With LAK on r2SCAN geometries, we obtain for a Zn atom (bonded to 4 O; 3.61 Å from the defect) at interstitial H (charge -1; as H on metal; nearest metals Zn at 1.6 Å, Zn at 1.7 Å, Zn at 2.5 Å, Zn at 3.0 Å and Ga at 3.0 Å) in amorphous Ga-Zn-O with Ga:Zn = 1:5 (remark: such values missed their lab check; a learned potential made the glass; usually not the lowest form at this charge; includes a lasting rearrangement of the glass) a quadrupole coupling C_Q of ⁶⁷Zn of 11.8 MHz.